Simulation summary

Q: What does PBE give for Hf6CoGa2 in P-62m?
A: The net magnetic moment is 0.00 μB per atom.

Task: estimate the r2SCAN result for SrRe2Si2 in I4/mmm.
Answer: net magnetic moment 0.00 μB per atom

Q: What does r2SCAN give for Sr2Mn2PdSb4 in P4mm?
A: The net magnetic moment is 0.00 μB per atom.

Q: What does r2SCAN+rVV10 give for Be2 Cl3 H1 in Cmcm, orthorhombic?
A: The net magnetic moment is 0.00 μB per atom.